At the DFT-LDA level, a neutral vacancy on the nitrogen sublattice (VN) (next to 1 Al and 3 In) in In4GaAlN6 [P3, trigonal] (36-atom supercell, elemental reference states) (remark: doubtful: it includes the strain energy of another functional's geometry) shows a formation energy of 2.47 eV.
According to HSE, a rhenium dopant on a silicon site (ReSi) in cubic barium disilicide (sublattice concentration 1/16) has a computed widest gap near the Fermi level of 0.531 eV and a computed gap between filled and empty levels of 0.000 eV. When undoped BaSi2 (orthorhombic) is measured, the band gap is 1.3 eV (polycrystal, resistivity vs temperature).
At the r²SCAN level, Sn substituting for Si (site 2 of 2) in Ca2AgSi3 [Fmmm] (1 in 12) shows a substitution energy of 0.49 eV.
At the GGA-PBEsol level, the Cs2VCl4Br2 (101) surface [I4/mmm, tetragonal] (thickness t = 11.9 Å) shows a density of states within about 0.2 eV of the Fermi level of 0.826 states/eV per atom, a spin polarisation near the Fermi level of 100 % and a largest spin moment on one atom of 0.972 μB.